[DFT (LDA)] Al-doped anatase TiO2 with 4 Al substituting for Ti and 2 oxygen vacancies per 8 formula units, minimum-energy configuration among those examined, symmetry P1, at zero applied stress, ideal anatase axes ordered a ≤ b (remark: not checked against measurements; the anatase cell is probably only metastable; the anatase cell is partly reconstructed): lattice parameter a = 3.361 Å, length of lattice vector b = 3.656 Å, unit-cell edge length c = 10.211 Å, V/f.u. = 29.96 Å^3, maximum deviation of the cell angles from 90° = 17.1 deg
[LAK on r²SCAN geometries] am-Ga2O3, Ga atom (neighbours O at 1.82, 1.85, 1.88 and 1.88 Å; nearest metal Ga at 2.90 Å; 3.18 Å from the defect) at an O vacancy holding one H (charge 0; as H on metal; the missing O was bonded to 3 Ga; nearest metals Ga at 1.8 Å, Ga at 1.8 Å, Ga at 2.5 Å, Ga at 3.1 Å and Ga at 3.4 Å) (remark: a learned potential made the glass; this form is never the stable one in HSE06): s-channel spin population in the atom's projector augmented-wave sphere = 0.005 electrons, p-electron spin moment of the atom within its PAW sphere = 0.006 electrons, d contribution to the atomic spin moment inside the PAW sphere = 0.001 electrons
[hybrid DFT (HSE06)] a regular Si-Si bond with added NH near the interface of SiO2 on Si(001) (model 2), 1.9 Å into the Si from interface 1 (remark: one site in one model; a lower structure may be missing; not checked against measurements): EB vs. free NH radical, positive if bound, constant charge 0 = 5.26 eV, binding energy (positive if bound) relative to a free NH radical (Fermi level at the VBM of Si) = 5.26 eV, binding energy (positive if bound) relative to a free NH radical (Fermi level at mid-gap of Si) = 5.26 eV, binding energy (positive if bound) relative to a free NH radical (Fermi level at the CBM of Si) = 5.26 eV
[B2GP-PLYP-D3(BJ)//ωB97X-D3(BJ)] the gas-phase dissociative ionization e⁻ + AlH(OH2) → AlH + H2O⁺ + 2 e⁻ (remark: not checked against measurements; a structure keeps a stray imaginary mode): thermochemical reaction threshold ΔE(0 K) = 12.83 eV
[HSE06//r²SCAN+rVV10] initially clean bixbyite In2O3(111) after adsorption of 10.1 HBr/nm², removal of one surface atom as InBr3(g), in-plane supercell area: 1.78 nm2 (remark: not checked against measurements; a rebuilt layer, which a real surface needn't reach; an upper bound): minimum removal energy over the sites sampled, any ligands coming from the surface = 0.48 eV
[r²SCAN+rVV10] Si(100)-(2×1), with one H on each dimer atom, etch step (*Si)2(*SiH)SiH + HF(g) + HF(g) → (*Si)2(*SiH)SiF + HF(g) + H2(g) (HF replacing H, with a second HF as the proton's relay), 1.18 nm² cell: silicon-fluorine distance in the transition-state geometry, for the bond that forms = 2.04 Å, fluorine-hydrogen distance in the transition-state geometry, for the bond that forms = 1.10 Å, H-H distance at the transition state (a bond that the reaction forms) = 0.91 Å, F-H interatomic distance at the saddle point, shorter of two bonds the reaction breaks = 1.18 Å, F-H interatomic distance at the saddle point, longer of two bonds the reaction breaks = 1.28 Å, interatomic Si-H distance in the activated complex (bond cleaved by the reaction) = 1.70 Å
[harmonic transition-state theory on r²SCAN+rVV10//rev-vdW-DF2] PF(a) → F(a) + P(a) dissociation step on the Co(0001) facet (remark: the same calculation in rev-vdW-DF2 missed its lab check on barriers): log10 of the forward rate constant in s⁻¹ at 200 °C = 5.1, log10 of the forward rate constant in s⁻¹ at 300 °C = 6.5, log10 of the forward rate constant in s⁻¹ at 400 °C = 7.5, base-10 logarithm of the per-site reverse rate constant in s⁻¹ at 300 °C and unit coverages = 2.3
[hybrid DFT (HSE06)] zinc-blende AlAs (F-43m), P on Al's site, with the pure elements as reservoirs (remark: not checked against measurements): defect formation enthalpy with the Fermi energy at midgap = 3.00 eV, favored charge state for the Fermi level at the gap center = 1 e, defect formation energy at the valence band maximum (q = +2) = 1.12 eV, defect formation energy at the valence band maximum (q = +1) = 1.96 eV, defect formation energy at the valence band maximum (q = 0) = 3.20 eV, defect formation energy at the valence band maximum (q = -1) = 5.14 eV